First-principles data

crystal  symmetry  case  functional  remark  result
Pt₅Rh  -  (100) film, ca. 10 Å thick, outermost platinum exchanged for iridium  TM  -  density of states within about 0.2 eV of the Fermi level 1.645 states/eV per atom
AuNiPdTi  -  (100) film, ca. 8 Å thick, outermost gold exchanged for copper  DFT (r2SCAN)  doubtful: the cells may be in different spin or electronic states, so their differences needn't come from the stated change  density of states within about 0.2 eV of the Fermi level 0.605 states/eV per atom
AuIn₄Pd  P4/mmm  (1 0 1)-oriented surface, d_slab = 7.4 Å  r2SCAN+D3(BJ)-ATM  -  density of states within about 0.2 eV of the Fermi level 0.376 states/eV per atom
Al₄Cr  -  (101) film, thickness ≈ 12 Å, indexed as {215} in the underlying tetragonal cell, Au substituted for the outermost Al  DFT (r2SCAN)  -  density of states within about 0.2 eV of the Fermi level 0.439 states/eV per atom; spin polarisation near the Fermi level -18.09 %; largest spin moment on one atom 3.613 μB
Hf2ZrN  Pnna  (100) surface, 11.1 Å film  hybrid DFT (HSE06)  -  density of states within about 0.2 eV of the Fermi level 0.620 states/eV per atom
LaYRuCu  F-43m  -  optB86b-vdW  -  density of states within about 0.2 eV of the Fermi level 0.690 states/eV per atom; mean Fermi velocity 4.510 10⁵ m/s
Ge₂MgSrZn₂  -  (11-20) film, thickness t ≈ 9 Å (ordered-cell indices), In substitution at the outermost Zn sites  DFT-PBEsol  doubtful  density of states within about 0.2 eV of the Fermi level 0.437 states/eV per atom
MgSn₂Y  I4/mmm  -  DFT-PBEsol  -  density of states within about 0.2 eV of the Fermi level 0.421 states/eV per atom; mean Fermi velocity 6.375 10⁵ m/s
NbW₂  P3̄m1  (0001)-oriented surface, d_slab = 11.0 Å  hybrid DFT (HSE06)  -  density of states within about 0.2 eV of the Fermi level 0.739 states/eV per atom
LaNRu₂Si₂  I4/mmm  (1 0 0)-oriented surface, d_slab = 8.1 Å  r2SCAN+SOC  doubtful  density of states within about 0.2 eV of the Fermi level 0.475 states/eV per atom
Al₅CuRh₄  P4/mmm  (1 1 0)-oriented surface, d_slab = 8.4 Å  HISS  -  density of states within about 0.2 eV of the Fermi level 0.302 states/eV per atom
Mo₃Ta₄  C2/m  -  DFT (LDA)  -  density of states within about 0.2 eV of the Fermi level 0.695 states/eV per atom
CuSeY₂  Cmcm  (1 0 0)-oriented surface, d_slab = 15.4 Å  hybrid DFT (HSE06)  -  density of states within about 0.2 eV of the Fermi level 0.567 states/eV per atom
GaPdU  P6̄2m  (101̄0)-oriented surface, d_slab = 17.6 Å  DFT-PBEsol  -  density of states within about 0.2 eV of the Fermi level 1.935 states/eV per atom; spin polarisation near the Fermi level 69.64 %; largest spin moment on one atom 2.308 μB
CNb₂Se₂  R3̄m  -  DFT (LDA)  -  density of states within about 0.2 eV of the Fermi level 0.228 states/eV per atom
indium bismuthide  -  (010) film, thickness t ≈ 8 Å (ordered-cell indices), Tl substitution at the outermost In sites  TASK  doubtful: the run may have ended in a false, metastable or unconverged electronic or spin state  density of states within about 0.2 eV of the Fermi level 0.605 states/eV per atom
Pt₂Sn₃  R3̄c  (112̄0)-oriented surface, d_slab = 10.2 Å  DFT-PBEsol  -  density of states within about 0.2 eV of the Fermi level 0.485 states/eV per atom
BaMg  -  (101) film, ca. 12 Å thick, outermost barium exchanged for strontium  v2-sregTM  -  density of states within about 0.2 eV of the Fermi level 0.943 states/eV per atom
Al₅Ni₂Ti  -  (100) film, thickness t ≈ 8 Å (ordered-cell indices), Pt substitution at the outermost Al sites  hybrid DFT (HSE06)  -  density of states within about 0.2 eV of the Fermi level 0.525 states/eV per atom
Sb₃Se₂Te₂  C2/m  (0 0 1)-oriented surface, d_slab = 14.3 Å  DFT (r2SCAN)  -  density of states within about 0.2 eV of the Fermi level 0.298 states/eV per atom
C₄MoSi₃  Cm  -  DFT-PBEsol  -  density of states within about 0.2 eV of the Fermi level 0.354 states/eV per atom; shear modulus (Hill average) 115.1 GPa; Young's modulus (Hill average) 293.2 GPa; Poisson's ratio (Hill average) 0.274; longitudinal speed of sound in a polycrystal 9.257 km/s; transverse speed of sound in a polycrystal 5.168 km/s
Zr2Nb2Pd  I4/mmm  -  BEEF-vdW  -  density of states within about 0.2 eV of the Fermi level 0.959 states/eV per atom
In₂Ni₆SbSn  P6̄m2  (112̄0)-oriented surface, d_slab = 6.2 Å  hybrid DFT (HSE06)  -  density of states within about 0.2 eV of the Fermi level 0.388 states/eV per atom
Pd8AgGa2  C2/m  (110) surface, 7.6 Å film  DFT (LDA)  -  density of states within about 0.2 eV of the Fermi level 0.524 states/eV per atom
Ga₂LaPdPt  P4/nmm  (1 0 0)-oriented surface, d_slab = 4.3 Å  hybrid DFT (HSE06)  doubtful  density of states within about 0.2 eV of the Fermi level 0.425 states/eV per atom
CuGa₂Te₄  -  (101) film, thickness t ≈ 10 Å (ordered-cell indices), Se substitution at the outermost Te sites  AM05  -  density of states within about 0.2 eV of the Fermi level 0.576 states/eV per atom
FeCo5Pd2  P3m1  -  HSE12  doubtful: the cells may be in different spin or electronic states, so their differences needn't come from the stated change  density of states within about 0.2 eV of the Fermi level 0.282 states/eV per atom; spin polarisation near the Fermi level -34.40 %; largest spin moment on one atom 3.378 μB
Al₃NbNi₂  P4/mmm  (1 1 0)-oriented surface, d_slab = 4.0 Å  TM  -  density of states within about 0.2 eV of the Fermi level 0.595 states/eV per atom
InGaTe  P3m1  (11-20) surface, 10.4 Å film  DFT-PBEsol  -  density of states within about 0.2 eV of the Fermi level 0.355 states/eV per atom
Ni₄Pd₃Pt  I4/mmm  -  r2SCAN+rVV10  -  density of states within about 0.2 eV of the Fermi level 1.195 states/eV per atom; spin polarisation near the Fermi level -75.82 %; largest spin moment on one atom 0.953 μB
Co₃Fe  P3̄m1  -  DFT-PBEsol  -  density of states within about 0.2 eV of the Fermi level 1.101 states/eV per atom; spin polarisation near the Fermi level -20.74 %; shear modulus (Hill average) 134.6 GPa; Young's modulus (Hill average) 342.8 GPa; elastic constant C11 447.7 GPa; elastic constant C12 186.6 GPa
AgCa₆Pt₅  Cmmm  (0 1 0)-oriented surface, d_slab = 22.0 Å  hybrid DFT (HSE06)  doubtful: the k-mesh, or the interpolation on it, may be too coarse  density of states within about 0.2 eV of the Fermi level 0.163 states/eV per atom